First-principles data

A C atom (bonded to 3 H and C) of intact adsorbed EtCOOH on Ir(111)-(2×2) with 0.25 ML of O in fcc sites (areal coverage of 0.98 per square nanometer) was studied in r2SCAN on r2SCAN+rVV10 geometries (remark: at best metastable, as a reacted form is lower; the hole is probably overscreened in this small cell), where its Bader charge of C (with the core hole, counting its charge) equals -1.10 e and its adsorbate's gain of Bader electrons with the core hole (which overstates the charge transfer) equals 0.25. The etch step (*O)3SiF + HCl(g) + NH3(g) → (*O)2SiClF + *OH + NH3(g) (HCl breaking the Si-O back bond, with NH3 as the proton's relay) on amorphous SiO2 with 4.1 OH per nm² (at the Si that starts bonded to F at 1.58, O at 1.60, O at 1.61 and O at 1.63 Å, whose 1.63 Å bond breaks, 1.45 nm² cell) was studied in rev-vdW-DF2//r2SCAN+rVV10 (remark: not checked against measurements; a proton is already shared or passed in the adsorbed state; one patch of a glass that a learned potential made; one site of one small amorphous model; the reference surface relaxed to a lower form; the surface is metastable, as it has a lower form), where its co-adsorption energy of both molecules before reaction (negative if bound) equals -1.70 eV. Within LAK on r2SCAN geometries, an In atom (bonded to 6 O; to 5 O without the defect; 3.44 Å from the defect) at interstitial H (charge -1; as a hydroxyl; nearest metals In at 2.6 Å, Zn at 2.8 Å, In at 2.8 Å, In at 2.9 Å and In at 3.0 Å) in amorphous In-Ga-Zn-O (In:Ga:Zn = 3:1:1) (remark: such values missed their lab check, which had only other elements; a learned potential made the glass; it may ionize in a larger cell; metals trap two of the electrons, and in HSE06 such forms are almost never as stable as charge +1; includes a lasting rearrangement of the glass) is found to have a quadrupole coupling C_Q of ¹¹⁵In of -191 MHz. substitutional N on the O site near the interface of Al2O3 on GaN(0001) (amorphous Al2O3 on GaN(000-1) (N face), interface no. 2, 1.8 Å from the interface into the Al2O3, site with 3 Al nearest neighbours) was studied in HISS (remark: one site in one model; includes a wider rearrangement of the stack; the same calculation in HSE06 missed its lab check), where its transition level above valence band of GaN (+2/0) equals 0.90 eV. Ru(cyclo[CH2CHCHCHCHCH])(PhEt) adsorbed on Ru(10-11) (PhEt: ethylbenzene) was studied in optB88-vdW//rev-vdW-DF2 (remark: the same calculation in rev-vdW-DF2 missed its lab check; an adsorbate's ring lies on the surface, and has nearly left its metal), where its formation energy (against Ru(s), CH4(g) and H2(g)) equals 10.05 eV. Within CCSD(T)//ωB97X-D3(BJ), the gas-phase ion-pair formation e⁻ + SeMe(NEt2) → Se(NEt2)⁺ + CH3⁻ + e⁻ (remark: not checked against measurements) is found to have a thermochemical threshold energy at 0 K of 9.55 eV. layered hexagonal (held flat) Zn0.67Mg0.33O with Hf on 4.17% of the cation sites and compensating vacancies on 4.17% of the cation sites (stress-free, one quasi-random Zn28Mg16Hf2O48 cell) was studied in LDA (remark: not checked against measurements), where its lattice constant a equals 3.414 Å and its lattice constant c equals 4.332 Å. the reaction SiF4* → SiF3* + F* on Si-terminated IrSi(011) (axes b < a < c) precovered with 5.1 Cl per nm² (1.57 nm² cell) was studied in harmonic transition-state theory on rev-vdW-DF2 (remark: this method missed its lab check on clean surfaces' barriers; the layer rearranges into a higher form than its reference, and a lower one may exist), where its log10 of the forward rate constant in s⁻¹ (200 °C) equals -3.2, its log10 of the forward rate constant in s⁻¹ (300 °C) equals -0.7, its log10 of the forward rate constant in s⁻¹ (400 °C) equals 1.1, its log10 of the backward rate constant in s⁻¹ (300 °C, per site at unit coverages) equals 1.4 and its log10 of the reaction probability per collision from the gas (300 °C, if the layer doesn't block it) equals -14.4. the fourth transition state in the aqueous cleavage of the Si-O bond of Si(OSi(OH)3)F2-OSi(OH)3 (a cluster model of SiO2) by HF2⁻ (3 further explicit waters, etchant at 1 mol/L, associative path; at this point: Si-O breaks) was studied in ωB97M-V/SMD//B3LYP-D4, where its Si-O Wiberg bond order (bond to the leaving group) equals 0.05, its intrinsic atomic orbital charge on the central Si equals 2.04 e and its intrinsic atomic orbital charge on the leaving O equals -0.92 e. An H atom (neighbours In at 1.73 Å (which has 5 O), In at 2.03 Å (5 O), Ga at 2.16 Å (5 O); nearest O at 2.41 and 2.46 Å) at an O vacancy with one H 4.2 Å away (charge 0; as H on metal; the missing O was bonded to 2 In and 1 Ga; the metals nearest to the vacant site are Ga at 1.9 Å, Zn at 1.9 Å, Zn at 2.3 Å, In at 3.1 Å and Ga at 3.8 Å) in amorphous In-Ga-Zn-O (In:Ga:Zn = 1:3:2) was studied in HSE06 on r2SCAN geometries (remark: not checked against measurements; a learned potential made the glass; this form is never the stable one in HSE06), where its isotropic ¹H hyperfine coupling equals 5.0 MHz, its principal ¹H hyperfine value (smallest in size) equals 4.2 MHz, its principal ¹H hyperfine value (middle in size) equals 4.3 MHz and its principal ¹H hyperfine value (largest in size) equals 6.7 MHz. A Ni dopant on an In site (Ni_In) in ordered In0.25Al0.75As [No. 215] (atomically ordered alloy) was studied in r2SCAN, where its Bader charge of the Ni atom (defect charge 0) equals 0.41 e, its Bader charge of the Ni atom (defect charge -1) equals 0.42 e and its Bader charge of the Ni atom (defect charge -2) equals 0.23 e. Within r2SCAN+rVV10 with HSE06 band edges, B on As's site in Al2SbAs [P-4m2] (an ordered alloy, with the pure elements as reservoirs) (remark: not checked against measurements) is found to have a formation energy with Fermi level in mid gap of 3.29 eV and a most stable charge with Fermi level in mid gap of -2 e. Within r2SCAN+rVV10, a Ni dopant on a Hf site (Ni_Hf) in 1T-hafnium disulfide is found to have a unpaired electrons (charge 0) of 0.0, a unpaired electrons (charge -1) of 1, a unpaired electrons (charge -2) of 2, a local moment on the Ni atom (charge -1, in its PAW sphere) of 0.79 μB and a local moment on the Ni atom (charge -2, in its PAW sphere) of 1.39 μB. Within HSE06 (relaxed in HSE06), hydrogen interstitial defect in amorphous In-Ga-Zn oxide of metal composition In:Ga:Zn = 4:1:1 (174-atom supercell, sample 7) (remark: a learned potential made the glass; the activation energy is too high, to judge by measurements; corrected for the glass's own relaxation) is found to have a long-range migration barrier from the deepest site (charge +1) of 0.94 eV. The band of the antisymmetric C-H stretch of CH3 bonded to Si (6 modes per cell) at the reacting site after the step SiMe3(NMe2) → SiMe3* + NMe2* on clean germanium (100) surface with p(2×2) dimer buckling (in-plane cell area of 1.3 nm²) was studied in r2SCAN+rVV10 (remark: not checked against measurements; the product may have lower forms), where its infrared intensity (per cell, field normal to the surface) equals 14 km/mol. Within optB88-vdW//rev-vdW-DF2, the reaction N2* → 2 N* on Pt(111) (remark: not checked against measurements) is found to have a reaction energy (each species adsorbed separately) of 0.78 eV. Within PBEsol ΔSCF on r2SCAN+rVV10 geometries, an O atom (bonded to 2 Si and Ti of the surface) of reacted Mo(CO)6 (split into C6MoO5 (on Si and Ti) and O (on Si and Ti)) on clean C54-TiSi2(001) (areal coverage of 0.64 per square nanometer) (remark: not checked against measurements; the thin slab distorts; the surface is metastable, as it has a lower form; other products may be lower) is found to have a core-level O 1s binding-energy shift (relative to O bonded to C in gaseous hexacarbonylmolybdenum, after adding the adsorbate-free surface's work function) of -4.40 eV. Within HSE06, the F–Li complex (F_i–Li_Zn) in IGZO [No. 10] (Ga and Zn ordered in rows, charge +1, spin 3/2, about C1 symmetry, nucleus: In with 6 O at 2.15 to 2.25 Å, 5.08 Å from the atom with the most spin) (remark: the isotropic part lacks core polarization) is found to have a principal ¹¹⁵In hyperfine value (smallest in size) of -4.07 MHz, a principal ¹¹⁵In hyperfine value (middle in size) of -4.29 MHz and a principal ¹¹⁵In hyperfine value (largest in size) of -4.38 MHz. Within r2SCAN+rVV10, the etch step (*NH)2(*O)SiF + HF(g) + NH3(g) → (*NH)2SiF2 + *OH + NH3(g) (HF breaking the Si-O back bond, with NH3 as the proton's relay) on amorphous Si2N2O with 1.7 NH2, 3.4 OH and 3.4 NH per nm² (at the Si that starts bonded to F at 1.59, O at 1.64, N at 1.69 and N at 1.71 Å, whose 1.64 Å bond breaks, 1.18 nm² cell) (remark: its edge-sharing tetrahedra may be unusually reactive; one patch of a glass that a learned potential made; one site of one small amorphous model; the surface is metastable, as it has a lower form) is found to have a length of the new Si-F bond in the product of 1.59 Å and a length of the new O-H bond in the product of 0.98 Å. Within optB88-vdW on rev-vdW-DF2 geometries, an ordered monolayer of the amine C18H39N (R-NH2 → RNH2*, R = octadecyl) on Ta(110) (clean surface) (4.35 molecules per square nanometre, with 1 in the computational cell) (remark: not checked against measurements; noisy by about 0.05 eV) is found to have a work function of the uncoated surface of 4.99 eV. An O atom (bonded to 3 In and 1 Zn; 3.25 Å from the defect) at an O vacancy holding one H (charge +1; as H on metal; the missing O was bonded to 3 In; nearest metals In at 2.0 Å, In at 2.3 Å, In at 3.4 Å, In at 3.6 Å and In at 3.8 Å) in amorphous In-Zn oxide (In:Zn = 2:1) was studied in LAK on r2SCAN geometries (remark: such values missed their lab check; a learned potential made the glass), where its quadrupole coupling C_Q of ¹⁷O equals 3.23 MHz. An ordered monolayer of the alcohol C4H10O (R-OH → RO* + ½ H2, R = butyl) on Cu(100) (clean surface) (4.51 molecules per square nanometre, with 2 in the computational cell) was studied in rev-vdW-DF2 (remark: this kind of calculation missed its lab check), where its monolayer thickness (from the uncoated surface's top atom to the molecules', not counting H) equals 5.4 Å. Within transition-state theory on HSE06-D3(BJ)//r2SCAN+rVV10, the etch step Cl2(g) → Cl (on 1 Ge) + Cl (on 1 O) (Cl2 breaking its Cl-Cl bond) on clean rutile GeO2(110) surface (simulation cell of 1.07 nm²) (remark: not checked against measurements; sensitive to the slab's thickness) is found to have a log10 of the rate of crossing the barrier in s⁻¹ (from the gas at 1 Torr, per free site, 25 °C) of -7.9, a log10 of the rate of crossing the barrier in s⁻¹ (from the gas at 1 Torr, per free site, 250 °C) of -3.9, a log10 of the rate of crossing the barrier in s⁻¹ (from the gas at 1 Torr, per free site, 600 °C) of -1.6, a log10 of the rate constant of crossing the barrier in s⁻¹ (from the adsorbed state, 25 °C) of -6.0, a log10 of the rate constant of crossing the barrier in s⁻¹ (from the adsorbed state, 250 °C) of 1.5 and a log10 of the rate constant of crossing the barrier in s⁻¹ (from the adsorbed state, 600 °C) of 5.5. A Si dopant on a La site (Si_La) in A-lanthana (total magnetic moment 1 μB for q = 0 and 0 μB for q = -1, metastable configuration at q = -1) was studied in DD-r2SCAN (remark: one charge is never the lowest (negative U); depends on the cell's size; such barriers missed their lab check, and real ones can be far lower), where its classical capture barrier from the configuration-coordinate curves (electron capture at charge 0) equals 0.00 eV and its Marcus capture barrier (electron capture at charge 0) equals 0.00 eV.